Computed values

Crystal	System	Method	Remark	Result
unsupported 6-cation-layer Hf₀.₅Zr₀.₅O₂ (-111) slab cleaved from the monoclinic P21/c phase	Hf and Zr in alternate planes, bare, doped with 2 N for O and 1 O vacancy per 44 Å² cell, dopants in the middle layers	one-shot HSE06 on r2SCAN+rVV10 orbitals and geometries	not checked against measurements	nitrogen incorporation energy with uptake of NH₃ and release of H₂O 2.990 eV per N
unsupported 6-cation-layer HfO₂ (-111) slab cleaved from the monoclinic P21/c phase	bare, doped with 2 N for O and 1 O vacancy per 44 Å² cell, dopants in the middle layers	r2SCAN+rVV10	not checked against measurements	nitrogen incorporation energy with uptake of NH₃ and release of H₂O 3.405 eV per N; magnitude of the change in the vacuum-level step ΔE_vac due to doping 0.30 eV